First-principles data

Calculations on ScAg3C (space group No. 221) with LDA yield an incompressibility of 141 GPa.
With SevenNet-0 (machine-learned potential), we obtain for magnesium hafnate (MgHfO3) (space group No. 64) an incompressibility of 118 GPa.
With SevenNet-l3i5 (machine-learned potential), we obtain for Zr7NbN8 (space group C2/m) an incompressibility of 251 GPa.
Calculations on LaIn3 (space group No. 221) with r2SCAN+D3(BJ) yield an incompressibility of 58 GPa.